formula  case  method  remark  ΔE$_{B}$(In 3d) relative to the In average in the defect-free film (mean of the 20 sites coordinated to 4 O) [eV]  ΔE$_{B}$(In 3d) relative to the In average in the defect-free film (mean of the 6 sites coordinated to 5 O) [eV]
amorphous InGaZnO_x (In/Ga/Zn molar ratio 5/1/3)  metal with a share of the trapped electrons at an O vacancy holding one H (charge -1; with two electrons trapped on metals)  r²SCAN ΔSCF  not checked against measurements; a learned potential made the glass; without the cell's charged background, about 0.2 eV higher per unit of positive charge; most sites may ionize in a larger cell; most sites are probably less stable than at charge +1  -0.31  -0.44